Computed values

With WC, we obtain for HfGa2Al (I4/mmm, tetragonal) an enthalpy of formation of -0.4 eV/atom.
Calculations on Cd3HgSTe3 (R3m, rhombohedral) with PBEsol yield an enthalpy of formation of -0.4 eV/atom.
Calculations on Sc3Pd2Zn (P4/mmm, tetragonal) with PBEsol yield an enthalpy of formation of -0.7 eV/atom.
With MS2, we obtain for Ba2Sr2AsSe2I (P2/m, monoclinic) (remark: doubtful: it includes the strain energy of another functional's geometry) an enthalpy of formation of -1.8 eV/atom.
With HSE06, we obtain for CsLi2Sb (R-3m, rhombohedral) an enthalpy of formation of -0.7 eV/atom.
With PET-OMAD-S (machine-learned potential), we obtain for Ga2AlP2Bi (I-4m2) an enthalpy of formation of -0.2 eV/atom.
With PBEsol, we obtain for NaAlGe (F-43m, cubic) an enthalpy of formation of 0.0 eV/atom.
Calculations on Hf2ZrCN2 (I4/mmm, tetragonal) with HSE06 (remark: doubtful: it includes the strain energy of another functional's geometry) yield an enthalpy of formation of -1.6 eV/atom.
With r2SCAN, we obtain for Cu2HgSnSTe3 (Cm, monoclinic) an enthalpy of formation of -0.2 eV/atom.
Calculations on In2Ga2AsSb3 (Pmm2, orthorhombic) with PET-OMAD-S (machine-learned potential) yield an enthalpy of formation of -0.1 eV/atom.
With PET-OMat-S (machine-learned potential), we obtain for Ti2ZrVGe2 (P-4m2) an enthalpy of formation of -0.5 eV/atom.
Calculations on HfTiNi6 (P-6m2, hexagonal) with PET-OMat-S (machine-learned potential) yield an enthalpy of formation of -0.5 eV/atom.